clean Ir(111), surface Ir atom (bonded to H and 9 Ir; 0.1 Å above the adsorbate-free surface's top heavy atom) beside reacted HI (split into I (on Ir) and H (on Ir)), adsorbed at an areal density of 0.98/nm² by r2SCAN+rVV10 (remark: other products may be lower) -> iridium–hydrogen bond length 1.59 Å, smallest bonded Ir–Ir distance 2.69 Å, largest bond length d(Ir–Ir) 2.76 Å